At the SCAN level, BaZrPd2Sb2 (P-3m1) ((0001) biaxial strain, ε = +3%) shows a density of states within about 0.2 eV of the Fermi level of 0.534 states/eV per atom.

According to BEEF-vdW, Ti2Zr2O (P4/mmm) has a density of states within about 0.2 eV of the Fermi level of 1.156 states/eV per atom, a shear modulus (Hill average) of 64.53 GPa, a Young's modulus (Hill average) of 167.1 GPa, an elastic constant C11 of 223.0 GPa, an elastic constant C12 of 78.14 GPa and an elastic constant C13 of 102.2 GPa.

According to MS1, Si4CSn3 (R3m) (at 2 GPa) has a density of states within about 0.2 eV of the Fermi level of 0.106 states/eV per atom.

According to LDA (VWN), ScNi2Sb (Fm-3m) has a density of states within about 0.2 eV of the Fermi level of 0.481 states/eV per atom and a mean Fermi velocity of 3.765 10⁵ m/s.

According to HSE06, Mg2GaAl2 (P2/m) has a density of states within about 0.2 eV of the Fermi level of 0.351 states/eV per atom.

At the r2SCAN+SOC level, HgFeRh4Al2 (P4/mmm) shows a density of states within about 0.2 eV of the Fermi level of 0.216 states/eV per atom, a largest spin moment on one atom of 3.410 μB and a largest orbital moment on one atom, in size of 0.048 μB.

According to optB86b-vdW+U+SOC, SmFe2C2 (I4/mmm) ((100) biaxial strain, ε = +3%) has a density of states within about 0.2 eV of the Fermi level of 0.818 states/eV per atom, a largest spin moment on one atom of 5.611 μB and a largest orbital moment on one atom, in size of 0.803 μB.

According to LAK, SnTl2GeP4 (Fmm2) has a density of states within about 0.2 eV of the Fermi level of 0.185 states/eV per atom.

At the r2SCAN+D3(BJ) level, Hf2ZrO (Cc) (+1% (001) biaxial strain, out-of-plane dimension fixed) shows a density of states within about 0.2 eV of the Fermi level of 0.307 states/eV per atom, an energy relative to the unstrained cell of 3.906 meV/atom and a mean in-plane stress, positive in tension of 3.519 GPa.

According to r2SCAN, V4ZnC2As (P-6m2) (uniaxial [11-20] strain of -1.5%) has a density of states within about 0.2 eV of the Fermi level of 0.515 states/eV per atom, an energy relative to the unstrained cell of 2.341 meV/atom and a uniaxial stress, positive in tension of -4.376 GPa.

At the LDA level, NbCu2 (I4/mmm) shows a density of states within about 0.2 eV of the Fermi level of 0.718 states/eV per atom and a mean Fermi velocity of 5.638 10⁵ m/s.

According to PBEsol, YRuPO (P4/nmm) (+1% biaxial strain in the (001) plane, other dimensions held) has a density of states within about 0.2 eV of the Fermi level of 0.318 states/eV per atom, an energy relative to the unstrained cell of 3.228 meV/atom and a mean in-plane stress, positive in tension of 3.482 GPa.

At the PBEsol level, Ba2Cu4Sn3Bi (P-4m2) (remark: doubtful) shows a density of states within about 0.2 eV of the Fermi level of 0.537 states/eV per atom.

According to HSE06, InZnBi (Cm) has a density of states within about 0.2 eV of the Fermi level of 0.367 states/eV per atom.

According to AM05, Ta3Ni4 (I4/mmm) has a density of states within about 0.2 eV of the Fermi level of 0.506 states/eV per atom.

According to r2SCAN, ScZr5 (Cm) has a density of states within about 0.2 eV of the Fermi level of 0.721 states/eV per atom.

At the r2SCAN level, Sr2Ca3Ni2 (C2/m) shows a density of states within about 0.2 eV of the Fermi level of 0.534 states/eV per atom, a shear modulus (Hill average) of 11.37 GPa, a Young's modulus (Hill average) of 29.30 GPa, a Poisson's ratio (Hill average) of 0.288, a longitudinal speed of sound in a polycrystal of 3.517 km/s and a transverse speed of sound in a polycrystal of 1.918 km/s.

According to r2SCAN+rVV10, Hf3SSe3Te2 (Cm) (uniaxial [010] strain of -1.5%) has a density of states within about 0.2 eV of the Fermi level of 0.066 states/eV per atom, an energy relative to the unstrained cell of 2.205 meV/atom and a uniaxial stress, positive in tension of -1.580 GPa.

According to PBEsol, Ir3AgCu4 (Pmm2) has a density of states within about 0.2 eV of the Fermi level of 0.898 states/eV per atom.

According to PBEsol, MnPd2Al4 (R-3m) has a density of states within about 0.2 eV of the Fermi level of 0.621 states/eV per atom, a spin polarisation near the Fermi level of -65.38 %, a largest spin moment on one atom of 1.970 μB, a magnetocrystalline anisotropy (positive for an easy axis) of -0.025 meV/atom, a magnetocrystalline anisotropy per volume (positive for an easy axis) of -0.275 MJ/m³ and an orbital moment of the most magnetic element of 0.043 μB.

At the HISS level, MgRuAl (Amm2) shows a density of states within about 0.2 eV of the Fermi level of 0.268 states/eV per atom.

At the r2SCAN level, Ti3Te (Pm-3n) (+2% strain along the [001] axis, no transverse cell relaxation) shows a density of states within about 0.2 eV of the Fermi level of 1.444 states/eV per atom, an energy relative to the unstrained cell of 4.703 meV/atom and a uniaxial stress, positive in tension of 4.012 GPa.

At the HSE06 level, Sr3Mg4Y (P4/mmm) shows a density of states within about 0.2 eV of the Fermi level of 0.766 states/eV per atom, a shear modulus (Hill average) of 16.78 GPa, a Young's modulus (Hill average) of 40.73 GPa, an elastic constant C11 of 38.67 GPa, an elastic constant C12 of 16.82 GPa and an elastic constant C13 of 17.33 GPa.

At the SOGGA level, Pd5CuCd4 (P4/mmm) shows a density of states within about 0.2 eV of the Fermi level of 0.272 states/eV per atom.